Calculated properties

- InGaAl4P4As2 [C2]: DFT (r2SCAN) mean distance from Ga to its 4 nearest neighbours 2.407 Å, mean distance from In to its 4 nearest neighbours 2.559 Å
- monoclinic ZrHfBr4Cl4 [P2]: optB88-vdW formation energy -2.0 eV per atom
- (11-20)-oriented trigonal AlInAsSb surface [P3m1], t_film = 8.6 Å: MACE-MPA-0 (machine-learned potential) surface energy 0.4 J/m²
- triclinic Al7P3Sb2As2 [P1]: GFN1-xTB (tight binding) volume 22 Å³ per atom